| crystal | symmetry | case | method | result |
|---|---|---|---|---|
| C2HfTa | Pm | under +4.5% shear between [001] and [010] | DFT-r2SCAN | density of states N(E) averaged over approximately EF ± 0.4 eV 0.235 states/eV per atom; E_strain 17.77 meV/atom; shear stress σs 10.77 GPa |
| MoReS8Sn2 | P3m1 | - | DFT-PBE | density of states N(E) averaged over approximately EF ± 0.4 eV 0.228 states/eV per atom |
| MoS8TaW2 | Pmm2 | at the lattice parameters of TaW2MoSe8 | r2SCAN+rVV10 | density of states N(E) averaged over approximately EF ± 0.4 eV 0.235 states/eV per atom |
| MoS4Sn | P2_1/m | (001) plane strained biaxially by -0.5% | RPBE | density of states N(E) averaged over approximately EF ± 0.4 eV 0.245 states/eV per atom |